{"compound": "amorphous InGaZnO4 (a-InGaZnO4)", "system": "O atom (bonded to 2 Ga and 1 Zn; 2.73 Å from the defect) at an O vacancy holding one H (charge -1; as H on metal; the missing O was bonded to 1 In, 1 Ga and 1 Zn; nearest metals In at 1.5 Å, Ga at 1.6 Å, Ga at 2.6 Å, Ga at 3.5 Å and Ga at 3.6 Å)", "method": "r²SCAN", "remark": "not checked against measurements; a learned potential made the glass; the structure isn't a minimum in HSE06; metals trap two of the electrons, and in HSE06 such forms are almost never as stable as charge +1; without the cell's charged background, about 0.2 eV higher per unit of positive charge; with the core hole its sign may differ", "initial-state O 1s core-level binding energy shift relative to the O average in the defect-free film [eV]": -0.38, "initial-state O 1s core-level binding energy shift relative to the same atom in the defect-free structure [eV]": -0.66}